Compound & Space group & Theory & Remark & Mixing energy relative to MgCd$_4$O$_5$ and MgHg$_4$O$_5$ in the I4/m structure [meV per atom] \\
\hline
Hg$_3$CdMgO$_5$ & Cm, monoclinic & DFT (r2SCAN) & doubtful: the cell and its end members may not have kept one structure & 5.991 \\
Hg$_2$Cd$_2$MgO$_5$ & C2/m, monoclinic & optPBE-vdW & doubtful: the cell and its end members may not have kept one structure & 4.646 \\